{"formula": "CuIn3Pd4", "sg": "P4/mmm, No. 123", "xc": "r2SCAN", "C_abs/V of a small sphere in water (400–700 nm) [μm²/μm³]": 31, "C_abs/V of a small sphere in water (700–1350 nm) [μm²/μm³]": 3.7}
{"formula": "Ir3Ga", "sg": "Imm2", "xc": "r2SCAN", "Ir–Ga nearest-neighbor distance [Å]": 2.66, "shortest Ir–Ir distance [Å]": 2.68}
{"formula": "AlCaSn", "sg": "Pnma, No. 62", "xc": "r2SCAN", "calculated SOC-corrected band gap [eV]": 0.00}
{"formula": "Co2Hf3Zn3", "sg": "P-62m, No. 189", "xc": "r2SCAN", "bulk modulus [GPa]": 127}
{"formula": "Ag6MgSb", "sg": "P4/mmm, No. 123", "xc": "r2SCAN", "shear modulus μ [GPa]": 20.3, "Young's modulus (Y) [GPa]": 56.4, "Poisson ratio": 0.39, "density ρ [g/cc]": 8.93, "K [GPa]": 87.0, "universal anisotropy": 4.0}
{"formula": "H6IrNaYb", "sg": "F-43m, No. 216", "xc": "r2SCAN", "Ir–H nearest-neighbor distance [Å]": 1.67, "Na–H nearest-neighbor distance [Å]": 2.52, "Yb–H nearest-neighbor distance [Å]": 2.52}
{"formula": "C16H14N4O2", "sg": "P-1, No. 2", "xc": "r2SCAN+rVV10", "H–O nearest-neighbor distance [Å]": 1.01, "C–H nearest-neighbor distance [Å]": 1.08, "shortest N–N distance [Å]": 1.25, "C–N nearest-neighbor distance [Å]": 1.34, "C–O nearest-neighbor distance [Å]": 1.35, "shortest C–C distance [Å]": 1.38}
{"formula": "CaFe2O4-type magnesium aluminate", "xc": "GW (G₀W₀@r2SCAN)", "calculated lowest direct bandgap [eV]": 8.73, "quasiparticle renormalization factor Z at the VBM": 0.82, "renormalisation factor Z at the conduction-band minimum": 0.86}